Task: estimate the MACE-MPA-0+D3(BJ) (machine-learned potential) result for BaSrZrPdO₆ in F4̄3m (remark: doubtful: the cell and its end members may not have kept one structure).
Answer: energy of mixing from Ba2ZrPdO6 and Sr2ZrPdO6 in the Fm-3m structure 4.813 meV/atom